Calculated properties

r2SCAN meta-GGA gives tetragonal Mn3RuIn4Sn4 (space group P4) a net magnetic moment of 0.75 μB/atom.
r2SCAN meta-GGA predicts that the (110) surface of FeCo5 (space group P4/mmm) (3.5 Å film) has a net magnetic moment of 2.08 μB/atom.
HSE06 hybrid DFT predicts that the (100) facet of orthorhombic gadolinium orthoaluminate (8.0-Å-thick slab) has a net magnetic moment of 1.40 μB/atom.
r2SCAN+D3(BJ) gives orthorhombic TiVO4 (space group C2221) a net magnetic moment of 0.17 μB/atom.